Simulation summary

PBE predicts that the (001) facet of Mo1 Si6 W2 (C222) (13.3 Å slab) has a computed bandgap of 0.00 eV.

PBE+D3 gives the (010) facet of ordered Sr0.25Ca0.75O (C2/m) (8.6 Å slab) a computed bandgap of 1.99 eV.